Calculated properties

crystal  space group  method  remark  result
NaLiGeTeO6  R3  PBEsol  -  median of the energy distribution of optical transitions 9.283 eV
ScMnTiSi2  C2/m  vdW-DF2  doubtful: it includes the strain energy of another functional's geometry  formation energy from the elements -0.40 eV per atom
Ti6Ga2O  Fm-3m, cubic  PBEsol  -  cell volume per atom 14.4 A^3/atom
Ba4Zr3Se10  I4/mmm  PBE0+SOC  -  calculated smallest direct gap 1.556 eV